Simulation summary

Crystal; Space group; Case; Functional; Remark; Result
GeSi2; P63/mmc; P substituting for Si (next to 4 Si), 1 in 24; r²SCAN; doubtful; "net spin moment of the cell 0.250 μB; largest spin moment on one atom 0.018 μB"
Ca2MnSe4Sn; P2/m; neutral missing selenium atom (next to 3 Ca, 1 Mn and 2 Sn), cell size N_atoms = 32; r2SCAN+rVV10; -; "net spin moment of the cell 20 μB; largest spin moment on one atom 4.634 μB"
B2MnO6Sr; R-3; neutral missing boron atom, cell size N_atoms = 40; PBEsol; -; "net spin moment of the cell 9 μB; largest spin moment on one atom 2.536 μB"
Bi2CsMg2Rb; P4mm; neutral missing bismuth atom (site 2 of 2), cell size N_atoms = 48; r²SCAN; doubtful: the moment doesn't fit the electron count, so bands are partly filled on this k-mesh; "net spin moment of the cell 0.514 μB; largest spin moment on one atom 0.030 μB"
Cd3Se4TeZn2; R3m; neutral missing zinc atom (next to 4 Se), cell size N_atoms = 40; r²SCAN; doubtful: the moment doesn't fit the electron count, so bands are partly filled on this k-mesh; "net spin moment of the cell 1.556 μB; largest spin moment on one atom 0.201 μB"
Al5As4Ga2Sb3; R3m; neutral missing antimony atom (site 3 of 3), cell size N_atoms = 42; HSE06; doubtful; "net spin moment of the cell 0.500 μB; largest spin moment on one atom 0.062 μB"
MgFeF4; C2/c; Cl substituting for F (next to 1 Fe and 2 Mg), 1 in 16; PBEsol; -; "net spin moment of the cell 16 μB; largest spin moment on one atom 3.496 μB"
Al4Ga4NP7; Cm; neutral missing phosphorus atom (site 3 of 7), cell size N_atoms = 32; LDA; doubtful; "net spin moment of the cell 0.000 μB; largest spin moment on one atom 0.000 μB"
F5KORb2V; I4mm; barium atom occupying a rubidium lattice site, substitution level 1/6; PBEsol; -; "net spin moment of the cell 4 μB; largest spin moment on one atom 1.374 μB"
SrMg2Ti2O7; Imm2; neutral O vacancy (next to 1 Mg and 2 Ti), 24-atom cell; PBEsol; doubtful: the moment doesn't fit the electron count, so bands are partly filled on this k-mesh; "net spin moment of the cell 1.875 μB; largest spin moment on one atom 0.296 μB"
Sn3S4Se2; P3m1; Sb substituting for Se (site 1 of 2), 12.5% Sb; rVV10; doubtful; "net spin moment of the cell 0.266 μB; largest spin moment on one atom 0.040 μB"
Cd3Zn5S6Te2; P3m1; P substituting for S (site 2 of 6), 1 in 18; optPBE-vdW; doubtful; "net spin moment of the cell 0.213 μB; largest spin moment on one atom 0.032 μB"
Tl2ZrBr6; R-3; Nb substituting for Zr, 1 in 4; Hartree-Fock; -; "net spin moment of the cell 1 μB; largest spin moment on one atom 0.878 μB"
lithium peroxide (LiO); C2/m; magnesium atom occupying a lithium lattice site, dopant: Mg, 6.25%; PBEsol; -; "net spin moment of the cell 1 μB; largest spin moment on one atom 0.419 μB"
CaCsF2H; P4/mmm; strontium atom occupying a cesium lattice site, substitution level 1/8; r²SCAN; doubtful: the moment doesn't fit the electron count, so bands are partly filled on this k-mesh; "net spin moment of the cell 0.556 μB; largest spin moment on one atom 0.025 μB"
Al4CdP4Se; R3m; arsenic atom occupying a selenium lattice site, substitution level 1/4; r2SCAN+rVV10; doubtful: the moment doesn't fit the electron count, so bands are partly filled on this k-mesh; "net spin moment of the cell 0.778 μB; largest spin moment on one atom 0.251 μB"
iron trigallide (FeGa3); P42/mnm; platinum atom occupying a gallium lattice site (3-fold site), dopant: Pt, 4.17%; r²SCAN; doubtful; "net spin moment of the cell 5 μB; largest spin moment on one atom 1.789 μB"
CdMgO3Zn; P-4m2; neutral missing zinc atom, cell size N_atoms = 48; vdW-DF-C09; -; "net spin moment of the cell 2 μB; largest spin moment on one atom 0.442 μB"
ordered Cd0.5Hg0.5S; R-3m; gold atom occupying a mercury lattice site, substitution level 1/7; LDA; doubtful; "net spin moment of the cell 0.000 μB; largest spin moment on one atom 0.000 μB"
tristrontium dibismuthide (Sr3Bi2); R-3c; tin atom occupying a bismuth lattice site, substitution level 1/12; vdW-DF2; -; "net spin moment of the cell 1 μB; largest spin moment on one atom 0.215 μB"
hafnium germanate (HfGeO4); C2/c; silver atom occupying a hafnium lattice site, substitution level 1/4; r²SCAN; -; "net spin moment of the cell 1.001 μB; largest spin moment on one atom 0.321 μB"
wurtzite magnesium telluride; -; arsenic atom occupying a magnesium lattice site, substitution level 1/18; TPSS; -; "net spin moment of the cell 1 μB; largest spin moment on one atom 0.309 μB"
Mg2BrI3; Pm; neutral I vacancy (site 3 of 3), 24-atom cell; SCAN+rVV10; -; "net spin moment of the cell 0.999 μB; largest spin moment on one atom 0.039 μB"
zinc-blende ZnTe; -; vanadium atom occupying a zinc lattice site, dopant: V, 25%; r2SCAN+SOC; -; "net spin moment of the cell 3.006 μB; largest spin moment on one atom 2.603 μB; largest orbital moment on one atom, in size 0.010 μB"
magnesium metasilicate perovskite; -; arsenic atom occupying a magnesium lattice site, substitution level 1/8; MVS; -; "net spin moment of the cell 1.001 μB; largest spin moment on one atom 0.478 μB"
Cl6Cs2KRh; Fm-3m; neutral missing cesium atom, cell size N_atoms = 40; r²SCAN; -; "net spin moment of the cell 1 μB; largest spin moment on one atom 0.160 μB"
YScO3; Pnma; Au substituting for Sc, 1 in 8; PBEsol; -; "net spin moment of the cell 2 μB; largest spin moment on one atom 0.850 μB"
Ba2La2NiO12Te2; R-3; neutral missing lanthanum atom, cell size N_atoms = 38; r2SCAN+rVV10; -; "net spin moment of the cell 7 μB; largest spin moment on one atom 1.901 μB"
F5O3V4; Imm2; titanium atom occupying a vanadium lattice site (next to 3 F and 3 O), substitution level 1/12; SOGGA; -; "net spin moment of the cell 26 μB; largest spin moment on one atom 2.337 μB"
Al2MgSe4; -; germanium atom occupying an aluminum lattice site in a sheet, substitution level 1/8; LDA; doubtful: the moment doesn't fit the electron count, so bands are partly filled on this k-mesh; "net spin moment of the cell 0.508 μB; largest spin moment on one atom 0.101 μB"
Al3AsInP3; Cm; neutral missing indium atom, cell size N_atoms = 48; r²SCAN; -; "net spin moment of the cell 3 μB; largest spin moment on one atom 0.430 μB"
FrHO; Cmc21; neutral interstitial oxygen, cell size N_atoms = 36; PBEsol; -; "net spin moment of the cell 2 μB; largest spin moment on one atom 1.148 μB"